First-principles data

Compound & Space group & System & Theory & Adsorption energy of Cl by a learned potential, on a structure that it relaxed and DFT didn't [eV] \\
\hline
Tl2Mn2O7 & Fd-3m & (111) surface & learned potential, on a structure that it relaxed and DFT didn't & 0.04 \\